First-principles data

HSE06 on r2SCAN geometries gives a Zn atom (with a share of the trapped electrons; neighbours O at 2.01, 2.02 and 2.03 Å; nearest metal Zn at 2.56 Å; 1.86 Å from the defect) at an O vacancy holding one H (charge -1; as H on metal; the missing O was bonded to 1 In and 2 Zn; nearest metals In at 1.7 Å, Zn at 1.8 Å, Zn at 1.9 Å, Zn at 2.5 Å and Zn at 3.2 Å) in low-density amorphous InGaZnO4 (5.24 g/cm³) (remark: such values missed their lab check; a learned potential made the glass; metals trap two of the electrons, and in HSE06 such forms are almost never as stable as charge +1) a ⁶⁷Zn quadrupolar coupling constant C_Q of -10.8 MHz and a η_Q of 0.84.